Task: estimate the r2SCAN+rVV10 result for HfO$_2$ in the tetragonal P42/nmc phase with 3.12% magnesium and 3.12% molybdenum substitution on the cation sublattice (zero external stress, random alloy modelled by one Hf$_{30}$MgMoO$_{64}$ SQS).
Answer: mean q$_B$(Mg) 1.77 e, mean q$_B$(Hf) 2.74 e, mean q$_B$(Mo) 2.81 e and mean q$_B$(O) -1.36 e